Computed values

r2SCAN+rVV10 gives a (101)-oriented surface of Hg2SnGeAs4 [#82] a surface energy of 0.62 J/m². r2SCAN+U+rVV10 predicts that a (130)-oriented surface of TiO(NO3)2 [#15] has a surface energy of 0.15 J/m². r²SCAN gives a (001)-oriented surface of Mn3FeCo4Sb2 [#139] a work function of 4.15 eV. HSE predicts that SiC [#61] has a computed least direct gap of 3.94 eV. In experiments on SiC (3C, F-43m), the smallest direct gap is 6.0 eV (298 K). DD-r2SCANH with spin-orbit coupling gives Tl3Ga9O2S13 [#174] an excess of the least direct gap over the band gap by DD-r2SCANH of 0.00 eV. G0W0@r2SCAN, before the exciton gives LaTiTaO6 [#162] a computed band gap by G0W0, before the exciton of 5.16 eV. r²SCAN gives CaEr3Co7Si7 [#129] a shear modulus of 82 GPa and a Young's modulus of 192 GPa. r2SCAN+rVV10 gives Rb3Mg3CH3Cl8 [#25] a formation energy of -1.75 eV per atom. HSE predicts that Sr6Zn3Ga2Sn2Se16 [#199] has a computed least direct gap of 2.69 eV. HSE predicts that Na7Mg8Au7HfSn3Sb2O28 [#1] has a computed band gap of 1.87 eV. r2SCAN+rVV10 predicts that KLaTe2 [#166] has a density of 4.69 g/cm³ and a cohesive energy of 4.28 eV/atom. r²SCAN predicts that eta-Ti4Ni2N has a density of 6.02 g/cm³, an energy above competing phases of -21 meV/atom, a cohesive energy of 5.58 eV/atom and a states at Fermi level of 0.79 per eV per atom. r²SCAN predicts that a (100)-oriented surface of Fe5Al6 [#71] has a surface energy of 1.69 J/m². r²SCAN gives Cs3VS4 [Pnma] a density of 3.44 g/cm³, an energy above competing phases of -112 meV/atom and a cohesive energy of 3.76 eV/atom. r²SCAN gives SrScGaSiO6 [#14] a volume of 12.5 Å³ per atom. r²SCAN predicts that CrTi4N5 [#139] has a largest atomic moment of 2.29 μB, a magnetisation of 0.29 T, a size of the spin polarisation at Fermi level of 17 % and a lead of parallel spins over the best other order of 6 meV per magnetic atom. r²SCAN predicts that Mn3Al4Si3 [P4/nmm] has a density of 4.76 g/cm³, an energy above competing phases of 46 meV/atom, a cohesive energy of 4.05 eV/atom and a states at Fermi level of 0.15 per eV per atom. r2SCAN+D4 predicts that LiPt [#187] has a formation energy of -0.62 eV per atom. r²SCAN predicts that the (310) surface of La2Th2Ge3 [I213] has a surface energy of 1.10 J/m². HSE gives Ga4Sb3S4 [#149] a computed least direct gap of 1.54 eV and a computed band gap with spin-orbit coupling of 1.24 eV. r2SCAN+D4 gives Bi2O3 [#129] a density of 9.30 g/cm³ and an energy above competing phases of 114 meV/atom. In the lab, Bi2O3 (monoclinic, P21/c) shows a density of 9200 kg/m³. learned potential, on a structure that it relaxed and DFT didn't predicts that the (111) surface of NbO [Pm-3m] has an adsorption energy of N by a learned potential, on a structure that it relaxed and DFT didn't of -2.21 eV. r²SCAN predicts that a (102)-oriented surface of Pd6AuAl [#141] (remark: on (102), nearest to Al and Pd) has a barrier to splitting adsorbed H2O in r2SCAN of 0.39 eV, an energy of H2O's fragments side by side in r2SCAN of -0.86 eV and a transition-state energy for splitting H2O in r2SCAN of -0.08 eV. r²SCAN predicts that LaDyGe [I4/mmm] has a bulk modulus of 58 GPa.